Calculated properties

We ran PBE+U on Gd2Re2O7Br2 (C2/m) and found that its unit cell dimension a is 16.09 angstrom, its unit-cell parameter b is 3.859 angstrom, its cell length c is 6.710 angstrom and its β (conventional cell) is 114.2 °.